DFT results

Task: estimate the DFT-r2SCAN result for Bi-doped 3C-SiC (F-43m) with 3.7% of the C sites substituted (1.8×10²¹ cm⁻³) (neutral dopants arranged periodically, cell fixed to the undoped r2SCAN cell) (remark: not checked against measurements).
Answer: SOC-induced change in E$_F$ − E$_{CBM}$ (undoped host, rigid-band approximation, same electron concentration) 0.000 eV

Task: estimate the DFT-r2SCAN result for beta-Ga$_2$O$_3$ (C2/m) containing 1.6×10²¹ tantalum atoms per cubic centimeter in place of 4.17% of its gallium atoms (periodic array of neutral dopants, site beside 6 O, at the undoped r2SCAN lattice) (remark: not checked against measurements).
Answer: SOC-induced change in E$_F$ − E$_{CBM}$ (undoped host, rigid-band approximation, same electron concentration) 0.000 eV

Task: estimate the r²SCAN on r²SCAN+rVV10 geometries result for S-site-doped 2H-MoS$_2$ (P63/mmc) with an atomic ratio P/(S + P) of 1% (3.7×10²⁰ cm⁻³) (charge-neutral periodic doped supercell of the layered bulk, at the pristine r2SCAN+rVV10 lattice parameters) (remark: not checked against measurements).
Answer: Δ(E$_V$ − E$_F$) due to SOC for the undoped host with rigid bands at the same hole concentration p 0.000 eV

Q: What does DFT-r2SCAN give for heavily doped GaAs (F-43m) with 3.7% substitution of As by Te ([Te] = 8.1×10²⁰ cm⁻³) (neutral dopants arranged periodically, cell fixed to the undoped r2SCAN cell) (remark: not checked against measurements)?
A: The SOC-induced change in E$_F$ − E$_{CBM}$ (undoped host, rigid-band approximation, same electron concentration) is -0.001 eV.

Q: What does DFT-r2SCAN give for heavily doped SiGe (F-43m) with 3.7% substitution of Ge by P ([P] = 8.7×10²⁰ cm⁻³) (ordered alloy, neutral dopants in a periodic supercell, undoped r2SCAN lattice parameters) (remark: not checked against measurements)?
A: The SOC-induced change in E$_F$ − E$_{CBM}$ (undoped host, rigid-band approximation, same electron concentration) is 0.000 eV.

Task: estimate the DFT-r2SCAN result for crystalline germanium (Fd-3m) with 2.0×10²⁰ cm⁻³ of bismuth impurities occupying 0.463% of the lattice sites (periodic array of neutral dopants, at the undoped r2SCAN lattice, conduction band edge taken at L) (remark: not checked against measurements).
Answer: SOC-induced change in E$_F$ − E$_{CBM}$ (undoped host, rigid-band approximation, same electron concentration) 0.000 eV

Q: What does r²SCAN on r²SCAN+rVV10 geometries give for Mo-site-doped 2H-MoSe$_2$ (P63/mmc) with an atomic ratio Re/(Mo + Re) of 3.12% (5.0×10²⁰ cm⁻³) (charge-neutral periodic doped supercell of the layered bulk, at the pristine r2SCAN+rVV10 lattice parameters) (remark: not checked against measurements)?
A: The SOC-induced change in E$_F$ − E$_{CBM}$ (undoped host, rigid-band approximation, same electron concentration) is 0.000 eV.

Q: What does DFT-r2SCAN give for 4H-SiC:As (P63mc, 1.56% of Si sites, [As] = 7.6×10²⁰ cm⁻³) (periodic array of neutral dopants, site beside 4 C (quasi-cubic), at the undoped r2SCAN lattice, site symmetry 3m) (remark: not checked against measurements; another form is close in energy, and other methods may prefer it)?
A: The SOC-induced change in E$_F$ − E$_{CBM}$ (undoped host, rigid-band approximation, same electron concentration) is 0.000 eV.

Q: What does DFT-r2SCAN give for beta-Ga$_2$O$_3$ (C2/m) containing 1.6×10²¹ cerium atoms per cubic centimeter in place of 4.17% of its gallium atoms (periodic array of neutral dopants, site beside 6 O, at the undoped r2SCAN lattice, site symmetry m) (remark: not checked against measurements; dopant states pin the Fermi level, so the carrier count is an estimate)?
A: The SOC-induced change in E$_F$ − E$_{CBM}$ (undoped host, rigid-band approximation, same electron concentration) is 0.000 eV.

Q: What does DFT-r2SCAN give for Si (Fd-3m) with In on 0.463% of the Si sites (2.3×10²⁰ cm⁻³) (periodic array of neutral dopants, at the undoped r2SCAN lattice) (remark: not checked against measurements)?
A: The Δ(E$_V$ − E$_F$) due to SOC for the undoped host with rigid bands at the same hole concentration p is 0.015 eV.

Q: What does DFT-r2SCAN give for Ge:B (Fd-3m, 3.12 at.% substitutional, N_B = 1.4×10²¹ cm⁻³) (periodic array of neutral dopants, at the undoped r2SCAN lattice, conduction band edge taken at L) (remark: not checked against measurements)?
A: The Δ(E$_V$ − E$_F$) due to SOC for the undoped host with rigid bands at the same hole concentration p is 0.092 eV.

Q: What does DFT-r2SCAN give for GaN (P63mc) at a doping level of 1.2×10²¹ cm⁻³ (2.78% substitution of N by S) (neutral dopants arranged periodically, cell fixed to the undoped r2SCAN cell) (remark: not checked against measurements)?
A: The SOC-induced change in E$_F$ − E$_{CBM}$ (undoped host, rigid-band approximation, same electron concentration) is 0.000 eV.

Q: What does DFT-r2SCAN give for SiGe (F-43m) with a substitutional aluminum concentration of 1.5×10²¹ cm⁻³ (6.25% of the germanium sublattice) (ordered alloy, neutral dopants in a periodic supercell, undoped r2SCAN lattice parameters) (remark: not checked against measurements)?
A: The Δ(E$_V$ − E$_F$) due to SOC for the undoped host with rigid bands at the same hole concentration p is 0.056 eV.

Task: estimate the DFT-r2SCAN result for Al-doped 3C-SiC (F-43m) with 3.7% of the Si sites substituted (1.8×10²¹ cm⁻³) (neutral dopants arranged periodically, cell fixed to the undoped r2SCAN cell) (remark: not checked against measurements).
Answer: Δ(E$_V$ − E$_F$) due to SOC for the undoped host with rigid bands at the same hole concentration p 0.005 eV

Task: estimate the DFT-r2SCAN result for GaN (space group P63mc) with 1.39% Zn occupancy of the Ga sites (6.1×10²⁰ Zn atoms per cm³) (neutral dopants arranged periodically, cell fixed to the undoped r2SCAN cell) (remark: not checked against measurements).
Answer: Δ(E$_V$ − E$_F$) due to SOC for the undoped host with rigid bands at the same hole concentration p 0.002 eV

Task: estimate the DFT-r2SCAN result for F-43m 3C-SiC with 0.926% Al occupancy of the Si site (4.5×10²⁰ cm⁻³) (neutral dopants arranged periodically, cell fixed to the undoped r2SCAN cell) (remark: not checked against measurements).
Answer: Δ(E$_V$ − E$_F$) due to SOC for the undoped host with rigid bands at the same hole concentration p 0.004 eV

Task: estimate the DFT-r2SCAN result for SnO$_2$:W (P42/mnm, 4.17% of the Sn sublattice, [W] = 1.1×10²¹ cm⁻³) (neutral dopants arranged periodically, cell fixed to the undoped r2SCAN cell) (remark: not checked against measurements; dopant states pin the Fermi level, so the carrier count is an estimate).
Answer: SOC-induced change in E$_F$ − E$_{CBM}$ (undoped host, rigid-band approximation, same electron concentration) -0.001 eV

Q: What does DFT-r2SCAN give for beta-Ga$_2$O$_3$ (C2/m) containing 1.6×10²¹ hydrogen atoms per cubic centimeter in place of 2.78% of its oxygen atoms (periodic array of neutral dopants, site beside 3 Ga (1 of them tetrahedral), at the undoped r2SCAN lattice, site symmetry m) (remark: not checked against measurements; another form is close in energy, and other methods may prefer it)?
A: The SOC-induced change in E$_F$ − E$_{CBM}$ (undoped host, rigid-band approximation, same electron concentration) is 0.000 eV.

Task: estimate the DFT-r2SCAN result for heavily molybdenum-doped SnO$_2$ (P42/mnm) with 3.12% tin-site substitution (8.6×10²⁰ cm⁻³) (neutral dopants arranged periodically, cell fixed to the undoped r2SCAN cell) (remark: not checked against measurements; dopant states pin the Fermi level, so the carrier count is an estimate).
Answer: SOC-induced change in E$_F$ − E$_{CBM}$ (undoped host, rigid-band approximation, same electron concentration) 0.000 eV

Task: estimate the DFT-r2SCAN result for beta-Ga$_2$O$_3$ (C2/m) containing 3.2×10²¹ niobium atoms per cubic centimeter in place of 8.33% of its gallium atoms (periodic array of neutral dopants, site beside 6 O, at the undoped r2SCAN lattice, site symmetry m) (remark: not checked against measurements; dopant states pin the Fermi level, so the carrier count is an estimate).
Answer: SOC-induced change in E$_F$ − E$_{CBM}$ (undoped host, rigid-band approximation, same electron concentration) 0.000 eV

Task: estimate the DFT-r2SCAN result for SiGe (F-43m) with a substitutional phosphorus concentration of 1.5×10²¹ cm⁻³ (6.25% of the germanium sublattice) (ordered alloy, neutral dopants in a periodic supercell, undoped r2SCAN lattice parameters) (remark: not checked against measurements).
Answer: SOC-induced change in E$_F$ − E$_{CBM}$ (undoped host, rigid-band approximation, same electron concentration) 0.000 eV

Task: estimate the DFT-r2SCAN result for P-4m2 Si$_3$Ge doped with 1.5×10²¹ cm⁻³ Sb (4.17% of the Si sites) (ordered alloy, periodic array of neutral dopants, site beside 2 Si and 2 Ge, at the undoped r2SCAN lattice, site symmetry mm2) (remark: not checked against measurements; another form is close in energy, and other methods may prefer it).
Answer: SOC-induced change in E$_F$ − E$_{CBM}$ (undoped host, rigid-band approximation, same electron concentration) 0.000 eV

Task: estimate the DFT-r2SCAN result for heavily doped InP (F-43m) with 3.12% substitution of In by Be ([Be] = 6.1×10²⁰ cm⁻³) (periodic dopants (q = 0), undoped r2SCAN+rVV10 cell) (remark: not checked against measurements).
Answer: Δ(E$_V$ − E$_F$) due to SOC for the undoped host with rigid bands at the same hole concentration p 0.028 eV

Task: estimate the DFT-r2SCAN result for beta-Ga$_2$O$_3$ (C2/m) containing 1.6×10²¹ germanium atoms per cubic centimeter in place of 4.17% of its gallium atoms (periodic array of neutral dopants, site beside 4 O, at the undoped r2SCAN lattice, site symmetry m) (remark: not checked against measurements; another form is close in energy, and other methods may prefer it).
Answer: SOC-induced change in E$_F$ − E$_{CBM}$ (undoped host, rigid-band approximation, same electron concentration) 0.000 eV